{"formula": "Zr2TiSe6", "sg": "C2/m", "xc": "r2SCAN+rVV10 shifted to the HSE06 gap", "n_∞": 3.55, "ion-clamped dielectric constant": 12.6, "refractive index at a wavelength of 589 nm": 4.33, "long-wavelength birefringence": 0.739, "birefringence at 589 nm": 1.771, "photon energy at which the direct absorption coefficient reaches 1 μm⁻¹ [eV]": 1.05}
{"formula": "barium palladium oxide Ba₄Pd₃O₉", "sg": "P1", "xc": "r2SCAN shifted to the HSE06 gap", "n_∞": 2.28, "ion-clamped dielectric constant": 5.21, "refractive index at a wavelength of 589 nm": 2.40, "long-wavelength birefringence": 0.206, "birefringence at 589 nm": 0.250, "ν_d": 14}
{"formula": "Mg(ClO₄)₂·2H₂O", "sg": "C2/m", "xc": "r2SCAN+rVV10 shifted to the HSE06 gap", "n_∞": 1.56, "ion-clamped dielectric constant": 2.43, "refractive index at a wavelength of 589 nm": 1.57, "long-wavelength birefringence": 0.019, "birefringence at 589 nm": 0.019, "ν_d": 80}
{"formula": "Na4TlCl5", "sg": "Immm", "xc": "r2SCAN+rVV10 shifted to the HSE06 gap", "n_∞": 1.74, "ion-clamped dielectric constant": 3.04, "refractive index at a wavelength of 589 nm": 1.78, "long-wavelength birefringence": 0.055, "birefringence at 589 nm": 0.067, "ν_d": 25}
{"formula": "Au2O2(SO4)", "sg": "Pc", "xc": "r2SCAN shifted to the HSE06 gap", "n_∞": 2.16, "ion-clamped dielectric constant": 4.69, "refractive index at a wavelength of 589 nm": 2.29, "long-wavelength birefringence": 0.375, "birefringence at 589 nm": 0.466, "photon energy at which the direct absorption coefficient reaches 1 μm⁻¹ [eV]": 2.74}
{"formula": "C10H6Cl6HgN2", "sg": "P-4b2", "xc": "r2SCAN+rVV10 shifted to the HSE06 gap", "n_∞": 1.82, "ion-clamped dielectric constant": 3.31, "refractive index at a wavelength of 589 nm": 1.87, "long-wavelength birefringence": 0.217, "birefringence at 589 nm": 0.240, "ν_d": 25}
{"formula": "silver manganese plutonium oxide AgMnPuO₆", "sg": "P3̄1c", "xc": "r2SCAN shifted to the HSE06 gap", "n_∞": 3.01, "ion-clamped dielectric constant": 9.06, "refractive index at a wavelength of 589 nm": 2.94, "long-wavelength birefringence": 0.320, "birefringence at 589 nm": 0.601, "photon energy at which the direct absorption coefficient reaches 1 μm⁻¹ [eV]": 1.23}
{"formula": "lithium barium manganese oxide LiBaMnO₃", "sg": "Cmcm", "xc": "r2SCAN+U shifted to the HSE06 gap", "n_∞": 1.98, "ion-clamped dielectric constant": 3.93, "refractive index at a wavelength of 589 nm": 2.03, "long-wavelength birefringence": 0.173, "birefringence at 589 nm": 0.200, "ν_d": 28}
{"formula": "Li₂SrGeO₂S₂", "sg": "C2", "xc": "r2SCAN shifted to the HSE06 gap", "n_∞": 1.95, "ion-clamped dielectric constant": 3.79, "refractive index at a wavelength of 589 nm": 2.00, "long-wavelength birefringence": 0.159, "birefringence at 589 nm": 0.183, "ν_d": 26}
{"formula": "yttrium silver fluoride YAgF₄", "sg": "I4₁md", "xc": "r2SCAN shifted to the HSE06 gap", "n_∞": 1.51, "ion-clamped dielectric constant": 2.28, "refractive index at a wavelength of 589 nm": 1.52, "long-wavelength birefringence": 0.021, "birefringence at 589 nm": 0.021, "ν_d": 64}
{"formula": "CsBr4", "sg": "P21/c", "xc": "r2SCAN+rVV10 shifted to the HSE06 gap", "n_∞": 2.18, "ion-clamped dielectric constant": 4.74, "refractive index at a wavelength of 589 nm": 2.39, "long-wavelength birefringence": 0.736, "birefringence at 589 nm": 0.990, "ν_d": 6.1}
{"formula": "rubidium potassium zinc oxide Rb₂K₄Zn₂O₅", "sg": "C2/m", "xc": "r2SCAN shifted to the HSE06 gap", "n_∞": 1.71, "ion-clamped dielectric constant": 2.94, "refractive index at a wavelength of 589 nm": 1.77, "long-wavelength birefringence": 0.072, "birefringence at 589 nm": 0.104, "ν_d": 15}